Computed values

Formula; Symmetry; System; Functional; Enthalpy relative to the CsCl type structure [meV/atom]
orthorhombic CuPt; Cmmm, #65; external pressure of 12 GPa; PET-OMAD-S (machine-learned potential); 34.68